According to DFT (PBEsol), AgPt (space group Pmmn) (2 + 2 superlattice) (remark: doubtful) has a N(E) within ~0.4 eV of EF of 0.704 states/eV per atom.